Calculated properties

Within r2SCAN+D3(BJ), a (001) slab of θ-Ga2Cu (5.8 Å thin film) (remark: doubtful: it includes the strain energy of another functional's geometry) is found to have a surface energy of 1.3 J/m2.
Within r2SCAN+SOC, a (10-10) slab of Ag2PtMg6 in No. 164 (16.2 Å thin film) (remark: doubtful: it includes the strain energy of another functional's geometry) is found to have a surface energy of 1.0 J/m2.
A (010) slab of CuPdCa3 in No. 11 (8.3 Å thin film) was studied in optB88-vdW, where its surface energy equals 1.0 J/m2.
Within DFT-PBEsol, a (100) slab of Ga5Mn2 in No. 127 (13.0 Å thin film) is found to have a surface energy of 1.4 J/m2.
The (11-20) surface of Sr2AsCl in R-3m (6.7 Å film) was studied in r2SCAN+SOC (remark: doubtful: it includes the strain energy of another functional's geometry), where its surface energy equals 0.8 J/m2.
A (11-20) slab of WC-type ruthenium monoboride (7.1 Å thin film) was studied in DFT-r2SCAN, where its surface energy equals 3.1 J/m2.
Within DFT-r2SCAN, the (100) surface of Cu3Ge in I4/mmm (14.7 Å film) is found to have a surface energy of 1.3 J/m2.
A (110) slab of ThSb (thorium monoantimonide) in No. 221 (16.2 Å thin film) was studied in DFT-HSE06 (remark: doubtful: it includes the strain energy of another functional's geometry), where its surface energy equals 0.8 J/m2.
Within MACE-MPA-0 (machine-learned potential), a (100) slab of NiYGe2 in No. 63 (8.1 Å thin film) is found to have a surface energy of 1.2 J/m2.
A (110) slab of SnCuSb2 in No. 122 (10.9 Å thin film) was studied in DFT-HSE06 (remark: doubtful: it includes the strain energy of another functional's geometry), where its surface energy equals 0.5 J/m2.
A (11-20) slab of Nb2Ta2CN3 in No. 164 (6.1 Å thin film) was studied in r2SCAN+SOC (remark: doubtful: it includes the strain energy of another functional's geometry), where its surface energy equals 2.5 J/m2.
A (110) slab of WTi2 in No. 139 (11.3 Å thin film) was studied in EAM (force field), where its surface energy equals 1.7 J/m2.
Within vdW-DF3-opt2, the (100) surface of MgY2Ga2 in P4/mbm (3.7 Å film) (remark: doubtful: it includes the strain energy of another functional's geometry) is found to have a surface energy of 1.4 J/m2.
Within DFT-PBEsol, a (101) slab of InLaOSe2 in No. 129 (7.8 Å thin film) is found to have a surface energy of 0.5 J/m2.
The (110) surface of Ag8Sb in I4/mmm (12.3 Å film) was studied in DFT-HSE06 (remark: doubtful: it includes the strain energy of another functional's geometry), where its surface energy equals 0.9 J/m2.
Within DFT-HSE06, the (100) surface of Hf4Fe in I4/m (11.5 Å film) (remark: doubtful: it includes the strain energy of another functional's geometry) is found to have a surface energy of 2.2 J/m2.
Within DFT-HSE06, a (101) slab of CuPt3Co2 in No. 123 (10.4 Å thin film) (remark: doubtful: it includes the strain energy of another functional's geometry) is found to have a surface energy of 1.8 J/m2.
A (10-10) slab of Al3CuNb2 in No. 194 (8.8 Å thin film) was studied in mBEEF (remark: doubtful: it includes the strain energy of another functional's geometry), where its surface energy equals 2.1 J/m2.
The (110) surface of RbKAuAs in Ama2 (12.1 Å film) was studied in DFT-PBEsol, where its surface energy equals 0.5 J/m2.
A (110) slab of Bi2Ni in No. 205 (9.2 Å thin film) was studied in vdW-DF3-opt1 (remark: doubtful: it includes the strain energy of another functional's geometry), where its surface energy equals 0.7 J/m2.
A (010) slab of InCu2Pd3 in No. 65 (12.3 Å thin film) was studied in SevenNet-l3i5 (machine-learned potential), where its surface energy equals 0.9 J/m2.
Within DFT-PBEsol, a (11-20) slab of Cu2AgNi in No. 160 (5.2 Å thin film) is found to have a surface energy of 1.7 J/m2.
The (10-11) surface of ilmenite-type ZnTiO3 in R-3 (4.2 Å film) was studied in DFT-PBEsol, where its surface energy equals 0.7 J/m2.
Within WC, a (100) slab of GaBa2AsP in No. 59 (8.6 Å thin film) (remark: doubtful: it includes the strain energy of another functional's geometry) is found to have a surface energy of 0.4 J/m2.